Computed values

According to HISS, a regular Si-Si bond with added H and Cl near the interface of nitrided SiO2 on Si(001) (at a depth of 1.2 Å in the Si from interface 1) (remark: one site in one model; shallow levels aren't counted) has a stable charge q for EV ≤ EF ≤ EC of Si of 0.00 e.
According to DFT-r2SCAN, V_O near the interfaces of a HfO₂/SiO₂ bilayer on Si(001) (interface 3 (2nd SiO₂/HfO₂) + 0.1 Å into a-HfO₂, site bonded to 2 Hf plus 1 Si) (remark: one site in one model; shallow levels aren't counted) has a stable charge q for EV ≤ EF ≤ EC of Si of 0.00 e.